Calculations on Cl on Se's site in orthorhombic Sb2Se3 (space group Pnma) (on the 4c site with 3 Sb neighbours at a mean 2.76 Å) with DD-RSH-CAM yield a d_min(Cl–Sb), q = +1 of 2.74 Å, an off-centre displacement of the Cl atom at charge +1 of 0.17 Å, a d_min(Cl–Sb), q = -1 of 2.64 Å and an off-centre displacement of the Cl atom at charge -1 of 0.15 Å.